HSE06 hybrid DFT gives an isolated sheet of ordered Hf₀.₅Zr₀.₅Se₂ (remark: doubtful: the step to a band edge, which was taken from another method's bands, may not hold here) a theoretical E_g^dir of 1.083 eV.